DFT results

MgScPd6 in P4/mmm
functional: SCAN
density of states within about 0.4 eV of the Fermi level: 0.793 states/eV per atom

ordered Si1.5Ge0.5C in Pmn21, neutral C interstitial, 24-site supercell
functional: LDA
density of states within about 0.4 eV of the Fermi level: 0.144 states/eV per atom

Ta4SiSe8 in F-43m, (001) surface, 15.5 Å film
functional: r2SCAN+SOC
density of states within about 0.2 eV of the Fermi level: 0.323 states/eV per atom

In2GaAl4P7 in Cm, neutral Al vacancy (site 4 of 4), 28-atom cell
functional: HSE06
remark: doubtful: a missing or small moment may come from starting with too little spin, or none
computed widest gap near the Fermi level: 1.710 eV
computed gap between filled and empty levels: 0.000 eV